Calculated properties

Q: What does r²SCAN-D4//ωB97X-D3(BJ) give for the gas-phase dissociative electron attachment e⁻ + TaCl4(NMe2) → TaCl4 + NMe2⁻ (remark: not checked against measurements)?
A: The Eth (thermochemical, 0 K) is 2.74 eV.

Q: What does B2GP-PLYP-D3(BJ)//ωB97X-D3(BJ) give for the gas-phase dissociative ionization e⁻ + HfMeCl3 → HfMeCl2⁺ + Cl + 2 e⁻ (remark: not checked against measurements)?
A: The Eth (thermochemical, 0 K) is 12.69 eV.

Task: estimate the ωB97M-V//ωB97X-D3(BJ) result for ion-pair production in the gas phase (e + HNSi → Si⁺ + NH⁻ + e) (parent molecule: iminosilylene) (remark: not checked against measurements).
Answer: Eth (thermochemical, 0 K) 14.19 eV

Task: estimate the r²SCAN-D4//ωB97X-D3(BJ) result for the gas-phase dissociative ionization e⁻ + NiCp(OH) → NiCp + OH⁺ + 2 e⁻ (remark: not checked against measurements).
Answer: Eth (thermochemical, 0 K) 17.33 eV

Task: estimate the CCSD(T)//ωB97X-D3(BJ) result for the gas-phase dissociative electron attachment e⁻ + Si(O)Me → SiMe⁻ + O (remark: not checked against measurements).
Answer: Eth (thermochemical, 0 K) 5.23 eV

Task: estimate the ωB97M-V//ωB97X-D3(BJ) result for the W(C6H6)⁺ + C6H6 + 2e⁻ channel in electron ionization of gas-phase W(C6H6)2 (remark: not checked against measurements).
Answer: Eth (thermochemical, 0 K) 9.91 eV

Q: What does r²SCAN-D4//ωB97X-D3(BJ) give for the gas-phase ion-pair formation e⁻ + Si(NMe2)(OEt) → Si(OEt)⁺ + NMe2⁻ + e⁻ (remark: not checked against measurements)?
A: The Eth (thermochemical, 0 K) is 9.56 eV.

Task: estimate the B2GP-PLYP-D3(BJ)//ωB97X-D3(BJ) result for the gas-phase dissociative ionization e⁻ + AlCl2(NHtBu) → AlCl2⁺ + NHtBu + 2 e⁻ (remark: not checked against measurements).
Answer: Eth (thermochemical, 0 K) 12.12 eV